First-principles data

P at an interstitial site (P(i)) in monoclinic C2V5 (C2/c) was studied in r2SCAN (remark: with one C atom pushed out of its site), where its change in cell volume induced by one extra phosphorus atom equals 13.7 Å³. Interstitial P in WCo7 (P-6m2) was studied in r2SCAN, where its change in cell volume induced by one extra phosphorus atom equals 23.7 Å³ and its change in total magnetization of the cell upon insertion of one P atom equals 9.66 μ_B. P at an interstitial site (P(i)) in scrutinyite (lead(IV) oxide) was studied in r2SCAN, where its change in cell volume induced by one extra phosphorus atom equals 48.5 Å³ and its change in total magnetization of the cell upon insertion of one P atom equals 0.00 μ_B.